- gaseous HONO⁻, doublet, anion of: nitrous acid: ωB97X-D3(BJ) O–H bond length 0.968 Å, minimum N-O bond length 1.255 Å, maximum N–O bond length 1.569 Å
- (dimethylamino)trimethylsilane adsorbed on clean Pt(111), coverage 0.94 per nm², intact: rev-vdW-DF2 shortest adsorbate–surface N–Pt distance 2.29 Å